When a surface Si atom (bonded to 3 N, and to N of the adsorbate; 0.2 Å below the adsorbate-free surface's top heavy atom; one of 3 alike) beside reacted Ti(NMe2)4 (split into C6H18N3Ti (on N and Si) and C2H6N (on Si)) on bare β-Si3N4(0001) (coverage 0.67 per nm²) is calculated with r2SCAN ΔSCF on r2SCAN+rVV10 geometries (remark: its lab check passed, but had no case like this; the surface is metastable, as it has a lower form; other products may be lower), the Si 2p3/2 binding energy (referenced to the vacuum level of the adsorbate-free surface, calibrated to one measured line) is 107.05 eV, the Si 2p3/2 BE shift from the substrate signal is 0.24 eV, the Si 2p3/2 initial-state shift vs. the substrate line is 0.31 eV and the ΔBE_final(Si 2p3/2) vs. substrate peak is -0.07 eV.
When a surface Si atom (bonded to 3 Si, and to S of the adsorbate; 0.6 Å below the adsorbate-free surface's top heavy atom) beside adsorbed atomic S on Si(111) surface with each outermost Si atom capped by one H atom (surface coverage 0.87 nm⁻²) is calculated with r2SCAN ΔSCF on r2SCAN+rVV10 geometries (remark: its lab check passed, but had no case like this; at best metastable, as a reacted form is lower; a bond of the surface opens), the Si 2p3/2 binding energy (referenced to the vacuum level of the adsorbate-free surface, calibrated to one measured line) is 104.46 eV, the Si 2p3/2 BE shift from the substrate signal is 0.47 eV, the Si 2p3/2 initial-state shift vs. the substrate line is 0.37 eV and the ΔBE_final(Si 2p3/2) vs. substrate peak is 0.10 eV.